Computed values

- Ru(C2H5)Cp adsorbed on Ru(0001): optB88-vdW//rev-vdW-DF2 (remark: the same calculation in rev-vdW-DF2 missed its lab check) ΔE_f (vs. Ru(s), CH₄(g), H₂(g)) 6.24 eV